Computed values

crystal	system	method	remark	E_ads of the molecule (negative = bound) [eV]
a-SiO₂ with an OH site density of 4.1 sites/nm²	W(CO)6 adsorbed, 1.45 nm² cell	ωB97M-V//r2SCAN+rVV10	not checked against measurements; one patch of a glass that a learned potential made; the slab has a lower form	-0.79
bare (110) face of molybdenum	trimethylindium adsorbed on a full inhibitor layer of (dimethylamino)trimethylsilane (bound by SiMe3(NMe2) → SiC5H14N* + ½ H2; 2.0 per nm²), less one molecule per cell,, 1.54 nm² cell	r2SCAN+rVV10	not checked against measurements	-0.73
bare (0001) face of ruthenium	RuO4 adsorbed on a full inhibitor layer of N,N-dimethylaniline (bound by PhNMe2 → C8H10N* + ½ H2; 1.9 per nm²), 1.57 nm² cell	rev-vdW-DF2//r2SCAN+rVV10	not checked against measurements; its electronic state is in doubt	-2.14
model ruthenium native oxide, disordered RuO₂ on Ru(0001), OH density 3.8 per nm²	tricarbonyl(trimethylenemethane)ruthenium adsorbed on a full inhibitor layer of (dimethylamino)trimethylsilane (bound by SiMe3(NMe2) + H* → SiC3H9* + C2H7N; 2.5 per nm²), less one molecule per cell,, 1.57 nm² cell	optB88-vdW//r2SCAN+rVV10	not checked against measurements; its electronic state is in doubt; one patch of a glass that a learned potential made	-0.64
monoclinic ZrO₂(-111), hydroxylated (4.5 bridging OH per nm²)	bis(cyclopentadienyl)dihydridomolybdenum adsorbed, 1.33 nm² cell	optB88-vdW//r2SCAN+rVV10	not checked against measurements; includes a rearrangement of the surface	-1.06
a-Al₂O₃ with an OH site density of 7.2 sites/nm²	methoxo(methyl)bis(methylcyclopentadienyl)hafnium adsorbed, 2.22 nm² cell	HSE06-D3(BJ)//r2SCAN+rVV10	not checked against measurements; includes a rearrangement of the surface; one patch of a glass that a learned potential made; the slab has a lower form	-1.51
bare (110) face of tungsten	MoCl5 adsorbed on a full inhibitor layer of tris(dimethylamino)(methyl)silane (bound by SiMe(NMe2)3 → SiC5H15N2* + C2H6N*; 1.3 per nm²), less one molecule per cell,, 1.48 nm² cell	rev-vdW-DF2//r2SCAN+rVV10	not checked against measurements	-6.39
amorphous Si₃N₄ with 4.3 NH₂ and 4.3 NH per 100 Å² of surface	HfCl4 adsorbed on a full inhibitor layer of benzoic acid (bound by PhCOOH + NH2* → C7H5O2* + NH3; 4.3 per nm²), less one molecule per cell,, 1.16 nm² cell	ωB97M-V//r2SCAN+rVV10	not checked against measurements; one patch of a glass that a learned potential made; the slab has a lower form	-0.73
Cu₂O(100) slab with 5.6 bridge-bonded OH per nm² (native Cu oxide model)	bis(ethylcyclopentadienyl)ruthenium adsorbed on a full inhibitor layer of aniline (bound by aniline + OH* → C6H6N* + H2O; 4.2 per nm²), 1.43 nm² cell	HSE06-D3(BJ)//r2SCAN+rVV10	not checked against measurements	-0.74
bare TiN(100)	dicarbonyl(methylcyclopentadienyl)(nitrosyl)molybdenum adsorbed, 1.16 nm² cell	optB88-vdW//r2SCAN+rVV10	not checked against measurements	-2.58
Si(100)-(2×1), with one Cl on each dimer atom	SiCl4 adsorbed, 1.18 nm² cell	optB88-vdW//r2SCAN+rVV10	not checked against measurements	-0.38
a-HfO₂ with an OH site density of 6.7 sites/nm²	HfCl4 adsorbed on a full inhibitor layer of 3-hexyne (bound by hexyne + H* → C6H11*; 2.5 per nm²), 1.19 nm² cell	rev-vdW-DF2//r2SCAN+rVV10	not checked against measurements; one patch of a glass that a learned potential made	-1.07
hydrogen-passivated Si₀.₅Ge₀.₅(100)-(2×1) surface with a single H on every dimer atom	methylsilane adsorbed, 1.22 nm² cell	ωB97M-V//r2SCAN+rVV10	not checked against measurements; one random arrangement of the alloy	-0.34
bare (111) face of copper	RuO4 adsorbed on a full inhibitor layer of 1,3-dimethylimidazol-2-ylidene (bound by IMe → C5H7N2* + ½ H2; 3.4 per nm²), less one molecule per cell,, 1.48 nm² cell	r2SCAN+rVV10	not checked against measurements; the inhibitors move aside, over an unknown barrier	-4.15
amorphous Si2N2O with 1.7 NH2, 3.4 OH and 3.4 NH per nm²	SiH4 adsorbed, 1.18 nm² cell	optB88-vdW//r2SCAN+rVV10	not checked against measurements; one patch of a glass that a learned potential made; the slab has a lower form	-0.35
a-Ta₂O₅ with an OH site density of 4.7 sites/nm²	HfCl4 adsorbed on a full inhibitor layer of butanethiol (bound by BuSH + OH* → C4H9S* + H2O; 3.1 per nm²), 1.27 nm² cell	rev-vdW-DF2//r2SCAN+rVV10	not checked against measurements; one patch of a glass that a learned potential made; the slab has a lower form	-1.17